monoclinic Na3HfTaSi3O12 [Cc, No. 9] by HSE06 → formation enthalpy -2.9 eV/atom
orthorhombic Mg2ZnSe2S [Cmc21, No. 36] by r2SCAN → formation enthalpy -1.3 eV/atom
tetragonal CuAu6Zn2 [P42/mnm, No. 136] by r2SCAN → formation enthalpy -0.1 eV/atom
orthorhombic Sc9Ni5Ge8 [Immm, No. 71] by r2SCAN → formation enthalpy -0.8 eV/atom
Sc2AsSe [P63/mmc] by r²SCAN+rVV10 → formation enthalpy -1.8 eV/atom
Mn3Co3Ga2 [P-4m2] by r2SCAN → formation enthalpy -0.2 eV/atom
cubic BaPdAs [P213, No. 198] by r2SCAN → formation enthalpy -1.1 eV/atom
CsVTeO6 [Imma] by r2SCAN → formation enthalpy -1.9 eV/atom